DFT results

| formula | case | method | remark | stable charge state throughout the Si band gap [e] |
|---|---|---|---|---|
| regular Si-Si bond with added OH near the interface of nitrided SiO2 on Si(001) | at a depth of 1.2 Å in the Si from interface 1 | HISS | one site in one model; shallow levels aren't counted; a lower structure may be missing | 1 |
| O vacancy with added 2 F near the interface of Al-doped HfO2/SiO2 on Si(001) | 0.5 Å into the amorphous SiO2 from interface 2, the first interface of SiO2 with HfO2 | HISS | one site in one model; shallow levels aren't counted | 0.00 |
| (V_O + 2F) defect near the interface of Si₄O₅N₂ with the Si(001) substrate | depth in a-Si₄O₅N₂ = 0.6 Å, relative to interface 1 | HISS | one site in one model; shallow levels aren't counted; its depth differs with its charge | 0.00 |